DFT results

| compound | symmetry | case | functional | remark | result |
|---|---|---|---|---|---|
| monoclinic TaNb₂Mo₃ | P2/m | - | PBEsol | - | DOS near E_F (about ±0.2 eV) 0.628 states/eV per atom |
| tetragonal Fe₅IrSi₂ | P4̄m2 | - | r²SCAN | - | net spin moment 1.47 μ_B/atom |
| C7H4F2Se | P21/m | at 0.5 GPa | r2SCAN+D3(BJ) | doubtful: the cell isn't fully relaxed | lowest zone-center optical phonon frequency (negative if imaginary) 25.11 cm⁻¹ |
| monoclinic C₁₆H₆F₄N₂O₂ | P2₁/c | external pressure of 2 GPa | HSE06+D3(BJ) | without LO-TO splitting | highest optical phonon frequency at Γ 3489 cm⁻¹ |
| monoclinic MnPdNi | C2/m | - | PBEsol | - | net spin moment 1.49 μ_B/atom |
| tetragonal ordered Cd₀.₂₅Zn₀.₇₅O | P4̄m2 | - | PBEsol | - | orientationally averaged effective hole mass (harmonic average) 0.244 m₀ |
| NbCo3Si4 | R3 | - | PET-OMat-S (machine-learned potential) | - | arithmetic mean of the Voigt and Reuss shear moduli 59.47 GPa; Young's modulus (Voigt–Reuss–Hill average) 159.2 GPa; elastic stiffness constant C11 243.4 GPa; elastic stiffness constant C12 119.5 GPa; elastic stiffness constant C13 122.5 GPa; elastic stiffness constant C33 263.7 GPa |
| Ag2MgSnS4 | I-42m | - | MS-PBEl | - | orientationally averaged effective hole mass (harmonic average) 0.465 m₀ |